Calculated properties

formula	system	theory	remark	¹⁷O QCC (C_Q) [MHz]
indium zinc oxide (amorphous, 2 In per 1 Zn)	O atom (bonded to 3 In; 3.30 Å from the defect) at an O vacancy holding one H (charge -1; as H on metal; the missing O was bonded to 3 In; nearest metals In at 1.8 Å, In at 2.1 Å, In at 2.7 Å, In at 3.5 Å and In at 3.6 Å)	HSE06 on r2SCAN geometries	such values missed their lab check; a learned potential made the glass; it may ionize in a larger cell; metals trap two of the electrons, and in HSE06 such forms are almost never as stable as charge +1	6.18